Computed values

DFT (PBEsol) gives argon incorporated on the scandium sublattice in Al3Sc (space group Pm-3m) (remark: not checked against measurements) a formation energy relative to the most stable Ar site in the extreme Al-rich limit, where a native defect has zero formation energy of 0.00 eV, a formation energy relative to the most stable Ar site in the extreme Sc-rich limit, where a native defect has zero formation energy of 1.27 eV and a formation energy above that of the most favorable Ar site, for chemical potentials at the middle of their allowed range of 0.00 eV. transition-state theory on r²SCAN+rVV10 predicts that the reaction [C5H7O2]* + MoCp2H2 → H* + [C5H7O2]MoH(C5H5)2* (MoCp2H2 = bis(cyclopentadienyl)dihydridomolybdenum) at a full inhibitor layer of acetylacetone (enol) (bound by Hacac → C5H7O2* + ½ H2; 3.4 per nm²), less one molecule per cell, on TiN (100), bare (1.78 nm² slab cell, gas phase at 10 Pa) (remark: not checked against measurements; from a constrained structure, not a true saddle; the constraint may raise the top; with estimated vibrations) has a log10 of the forward prefactor in s⁻¹ at 250 °C, with the adsorbed state as the initial state of 12.3 and a lg(k/s⁻¹) for the reaction starting from the adsorbed state, 250 °C of -15.5. rev-vdW-DF2 predicts that Cl-substituted NiAl(100) (Al-terminated, one Al → Cl, site depth 2.9 Å) (remark: run without spin, though it may be magnetic) has a vertical position of Cl above the clean surface's outermost atoms of -3.24 Å, a shift of Cl from its lattice site of 0.39 Å, a shortest Cl–Ni distance of 2.38 Å, a shortest Cl–Al distance of 2.59 Å, a QTAIM charge of Cl of -0.72 e and a largest host-lattice atomic displacement u_max of 0.42 Å. PBE0-D3(BJ)/SMD//B3LYP-D4 with no outer waters predicts that the aqueous conversion of [MoOCl(OH)2(H2O)2] (distorted octahedral, doublet) to [MoOCl(OH)2(H2O)] (square pyramidal, doublet) (balanced with H2O(l)) (remark: not checked against measurements) has a standard Gibbs energy change (ΔG°, 25 °C) of -1.5 kJ mol⁻¹. optB88-vdW//rev-vdW-DF2 gives CH3N(CH3)CH2CH2NCH3* → CH3N(CH3)CH2CHNCH3* + H* on Ni/Si-terminated NiSi(111) (remark: not checked against measurements) a ΔE of reaction with adsorbates at infinite separation of -0.41 eV. r²SCAN on r²SCAN+rVV10 geometries gives the reaction Si-C + HBr → Si-Br + H-C of one molecule with one Si-C bond in hydrogenated amorphous silicon carbonitride (a-SiCN:H, 39 at.% H, Si36N22C28H54 cell) (minimum over the sampled bonds of this type) (remark: barely checked against measurements; the glass is a bond-switching model; probably about 0.2 eV too low, to judge by coupled cluster on molecules; the molecule may have easier ways to react) a transition state energy ETS (referenced to the free gas and pristine glass) of 0.09 eV. HSE06 hybrid DFT gives In-doped wurtzite Al0.83Sc0.17N with In on 8.33% of cation sites (stress-free, Al36Sc8In4N48 SQS supercell, one configuration) (remark: this method missed its lab check) a theoretical band gap (counting any defect levels) of 4.52 eV. r2SCAN meta-GGA predicts that an O atom (bonded to 1 Ga and 2 Zn; 2.95 Å from the defect) at interstitial H (charge -1; as H on metal; nearest metals Ga at 1.6 Å, Zn at 1.8 Å, Zn at 2.8 Å, Ga at 2.9 Å and Ga at 2.9 Å) in amorphous Ga-Zn oxide (Ga:Zn = 1:2) (remark: such values missed their lab check; a learned potential made the glass; usually not the lowest form at this charge; the sign means little, as η is near 1) has a ¹⁷O quadrupole coupling C_Q (eQV_zz/h) of 4.21 MHz and a η (EFG) of 0.98. r²SCAN+rVV10//rev-vdW-DF2 predicts that *MoI4 + *SiI3 → *MoI3 + *SiI4 on Si-terminated Mo5Si3(110) (remark: the same calculation in rev-vdW-DF2 missed its lab check; close to its periodic image, so may depend on the cell's size; the saddle is only one stage's, and another may be higher; DFT didn't follow the whole path) has a transition-state energy relative to the separately adsorbed reactants of 2.08 eV. CCSD(T)//ωB97X-D3(BJ) gives dissociative ionization of gaseous Si(NSi2H6) by electron impact yielding Si⁺ + NSi2H6 + 2 e⁻ (remark: not checked against measurements) a thermochemical threshold at 0 K of 12.65 eV. CCSD(T)//ωB97X-D3(BJ) gives the gas-phase dissociative ionization e⁻ + HfOBr2 → HfBr2 + O⁺ + 2 e⁻ (remark: not checked against measurements) a thermochemical threshold at 0 K of 20.83 eV. PBE0-D3(BJ)//ωB97X-D3(BJ) gives the gas-phase formation of MoHI3 and BH2I from MoI4 and BH3 via ligand exchange (remark: not checked against measurements) a H(products) − H(reactants) at 298 K of 54.5 kJ mol⁻¹. ωB97X-D3(BJ) gives gaseous BiOCl (name: chlorooxobismuth) a Hirshfeld atomic charge of Bi of 0.68 e, a Hirshfeld atomic charge of O of -0.44 e and a Hirshfeld atomic charge of Cl of -0.24 e. HSE06 hybrid DFT gives rhodium incorporated on the gallium sublattice in InGaZnO4 (space group P2/m) (Ga and Zn ordered in rows, charge +1, spin 1/2, about Cs symmetry, nucleus: Zn with 4 O at 1.96 to 2.06 Å, 3.42 Å from the atom with the most spin, mean of 2 alike) (remark: the isotropic part lacks core polarization) a principal component of A(⁶⁷Zn) with the smallest absolute value of 3.18 MHz, a ⁶⁷Zn principal hyperfine coupling constant (intermediate in magnitude) of 3.24 MHz and a largest-magnitude principal value of the ⁶⁷Zn hyperfine tensor of 6.20 MHz. DD-r²SCAN predicts that chlorine incorporated on the carbon sublattice paired with an interstitial hydrogen atom in 4H-SiC (lowest-energy structure taken separately for each charge) (remark: not checked against measurements) has a relaxation volume in charge state +1 with the Fermi level at the valence band maximum of 14.3 Å3, a relaxation volume in charge state +1 with the Fermi level at the conduction band minimum of 14.8 Å3, a gradient of formation energy against tensile biaxial strain, (001) plane, charge +1, p-type limit (EF at VBM) of -411 meV/%, a lowest slope of formation energy vs. tensile strain among defect orientations, uniaxial stress along [100], charge +1, Fermi level at the valence band maximum of -167 meV/% and a formation energy change per unit tensile strain under [100] uniaxial stress, highest value over orientations, q = +1, EF at the valence band maximum of -157 meV/%. PBEsol ΔSCF on HSE06 geometries predicts that an Al atom (bonded to 5 O at 1.78 to 1.95 Å; 1.9 Å into the amorphous Al2O3 from the interface) in a stack of bilayer of a-Al2O3 on top of a-InGaZnO4 (remark: atoms' shifts narrowly missed their lab check; one small model of the interface; the frozen core made Al's shifts 12% off in test molecules) has a ΔBE(Al 2p) vs. the amorphous Al2O3 interior mean of -0.29 eV, an Al 2p BE shift due to initial-state effects, relative to the average BE inside the a-Al2O3 layer of -0.25 eV and a ΔBE(Al 2p) from final-state screening (vs. a-Al2O3 interior average) of -0.04 eV. DLPNO-CCSD(T)/CBS//B3LYP-D4 plus ωB97M-V/SMD solvation with no outer waters gives the aqueous equilibrium [In(H2O)6]³⁺ + C6H4NO2⁻ ⇌ [In(C6H4NO2)(H2O)4]²⁺ + 2 H2O (ligand, in any protonation state: picolinate) (remark: the same calculation in ωB97M-V/SMD missed its lab check; the method's mean absolute error on like measurements is 9.5 log units) a common logarithm of the equilibrium binding constant at 25 °C of 18.6. PBE0-D3(BJ)/SMD//B3LYP-D4 with no outer waters and a literature proton hydration energy gives the aqueous half-reaction [Ce(NH3)(H2O)8]⁴⁺ + e⁻ ⇌ [Ce(NH3)(H2O)8]³⁺ (remark: the same calculation in ωB97M-V/SMD missed its lab check; the method's mean absolute error on like measurements is 0.38 V) a standard potential E° vs. SHE of 2.62 V. rev-vdW-DF2 gives Ti(cyclo[CCHCHCHCH])(CH3)2Cp adsorbed on Si-terminated C49-TiSi2(021) (axes a < c < b) a nearest surface Si distance from adsorbate C of 1.90 Å, a nearest surface Ti distance from adsorbate C of 2.66 Å, a r_max(Ti–C), adsorbate-internal bonds of 2.50 Å and a maximum C-C bond length within the adsorbate of 1.45 Å. r²SCAN+rVV10 on rescaled PBEsol geometries gives adsorbed S* on the (111) facet of Pt (space group Fm-3m) (stepped (332) slab, no reconstruction, step type: B (close-packed, triangular microfacet), terrace width: 12.8 Å, coverage: 1 S per 8.3 Å of step, site: fcc hollow at step, Pt coordination: 2 edge + 1 terrace) (remark: not checked against measurements) a relative energy ΔE with respect to the most favorable terrace site of -0.13 eV. PBE0-D3(BJ)/SMD//B3LYP-D4 gives Ge-Ge scission by H2O(l) (Ge model cluster: GeH2(OH)-GeH3) (extra explicit H2O: 3, medium: pure water, mechanism: direct with no adduct) (remark: this method missed its lab check; the change with temperature is unreliable; ωB97M-V's barriers for Ge and SiGe are far above those from measured etch rates) a common logarithm of the transition-state theory (TST) rate per bond per second in pure water at 80 °C of -9.5 and a common logarithm of the transition-state theory (TST) rate per bond per second in pure water at 160 °C of -6.8. r²SCAN + T-matrix and Boltzmann transport gives magnesium incorporated on the zinc sublattice in wurtzite ZnO (space group P63mc) (direction-averaged, at a neutral defect density of 1e20 cm^-3) (remark: this method missed its lab check) a lattice contribution to the thermal conductivity at 200 K of 70.9 W m-1 K-1, a lattice contribution to the thermal conductivity at 400 K of 30.6 W m-1 K-1 and a lattice contribution to the thermal conductivity at 600 K of 18.7 W m-1 K-1. DLPNO-CCSD(T)/CBS//B3LYP-D4 plus ωB97M-V/SMD solvation predicts that the HF-aided reaction of Si(OH)3-NH2 (SiN cluster model) with liquid water to break the Si-N bond (3 added explicit waters, c(etchant) = 1 mol/L, along the associative path) (remark: this method missed its lab check; another path, with a much lower barrier, may be taken instead; ωB97M-V's Si-N barriers are far below those from measured etch rates) has a Δ‡G at 25 °C (greatest increase from the reactants or any preceding local minimum) of 21.1 kJ mol⁻¹ and a lg(k/s⁻¹) per bond from Eyring theory at 25 °C and c(etchant) = 1 mol/L of 9.1. transition-state theory on optB88-vdW//r²SCAN+rVV10 gives tetrakis(dimethylamido)hafnium adsorbed on a full inhibitor layer of (dimethylamino)trimethylsilane (bound by SiMe3(NMe2) + H* → SiC3H9* + C2H7N; 2.0 per nm²), less one molecule per cell, on β-Si3N4(0001) surface terminated with 6.0 OH nm⁻² and 6.0 NH nm⁻² (1.50 nm² slab cell, gas phase at 10 Pa) (remark: not checked against measurements; the slab has a lower form; with estimated vibrations) a log10 of the equilibrium fractional coverage of the molecular (non-dissociated) precursor state at 250 °C, ignoring its reactions of -1.1. HSE06 hybrid DFT predicts that LuNi4B (space group P6/mmm) (r2SCAN structure) has a ballistic conductance per unit area across the (0001) plane of 0.625 ×10¹⁵ S/m², a ballistic conductance per unit area across the (10-10) plane of 0.322 ×10¹⁵ S/m², a ballistic conductance per unit area across the (11-20) plane of 0.328 ×10¹⁵ S/m² and a ballistic conductance per unit area across the (10-11) plane of 0.466 ×10¹⁵ S/m². optB88-vdW on rev-vdW-DF2 geometries predicts that an ordered monolayer of the carboxylic acid C13H26O2 (R-COOH → RCOO* + ½ H2, R = dodecyl) on clean Ta(110) (grafting density 4.35 molecules/nm², 1 per simulation cell) (remark: not checked against measurements; a carboxylate has bent over, and binds through its carbon too) has a reaction energy per molecule relative to the uncoated surface and gas-phase molecules (negative = favorable) of -4.57 eV. rev-vdW-DF2//r²SCAN+rVV10 predicts that the etch step *WCl5 + *Cl → WCl6(g) (the W is an adatom, and takes Cl from the terrace) on W(110) with 0.9 Cl per nm² on its terrace (1.13 nm² cell) (remark: not checked against measurements) has an energy to desorb the gaseous product from its lowest-energy adsorbed form found of 3.06 eV. r²SCAN+rVV10 predicts that rearranged, initially bare β-Ga2O3(010) with 5.1 O/nm² each replaced by 2 F (surface unit cell of 1.37 nm²) (remark: a rebuilt layer, which a real surface needn't reach) has a N_broken (back bonds, per cell) of 15. transition-state theory on rev-vdW-DF2//r²SCAN+rVV10 gives the reaction Si-H* + MoCl5 → Si-MoCl4* + HCl on (101) surface of α-cristobalite SiO2 with 4.9 Si–H bonds per nm² (1.63 nm² slab cell, gas phase at 10 Pa) (remark: this method missed its lab check on sticking probabilities; with estimated vibrations) a lg(k/s⁻¹) for the reaction starting from the adsorbed state, 250 °C of -0.5. r²SCAN+rVV10 predicts that the reaction [C2H2N3]H* + HfCp(NMe2)3 → [C2H2N3]Hf(C5H5)(NMe2)2* + HNMe2 (HfCp(NMe2)3 = (cyclopentadienyl)tris(dimethylamido)hafnium) at a full inhibitor layer of 1,2,4-triazole (bound by triazole → C2H3N3*; 3.8 per nm²), less one molecule per cell, on bare Ru(0001) (1.57 nm² cell) (remark: an unconfirmed saddle) has a smaller reactive H-N separation at the transition state of 1.32 Å, a larger reactive H-N separation at the transition state of 1.32 Å, a smaller reactive Hf-N separation at the transition state of 2.20 Å and a larger reactive Hf-N separation at the transition state of 2.58 Å. r²SCAN+rVV10 predicts that Al-doped polar orthorhombic (Pca2_1) Hf0.5Zr0.5O2 with Al on 6.25% of cation sites, compensating vacancies on 1.56% and uncompensated vacancies on 3.12% of the O sites (zero stress, single Hf15Zr15Al2O61 SQS, single domain, axis 1 ∥ long axis, axis 3 ∥ P (fluorite reference)) (remark: not checked against measurements; uncertain, as one strain is very soft) has a d33 of -3.4 pm/V, a d31 of -4.2 pm/V, a d32 of -0.6 pm/V, a d15 of -5.5 pm/V and a d24 of 10.3 pm/V. HSE06 on r²SCAN+rVV10 geometries predicts that an unsupported 6-cation-layer Hf0.5Zr0.5O2 (110) slab cleaved from the tetragonal P42/nmc phase (3.6 x 3.6 x 5.2 Å reference cell for hkl, interleaved Hf and Zr planes, top and bottom surfaces each with 1 HF adsorbed per 26 Å² cell) (remark: not checked against measurements; it may have no barrier to the lower form; sensitive to the arrangement of H; only metastable; the k-mesh can miss a band edge) has a two-surface average ionization energy (IE) of 8.50 eV, an electron affinity χ (two-surface average) of 3.08 eV and a theoretical band gap (counting any surface states) of 5.42 eV.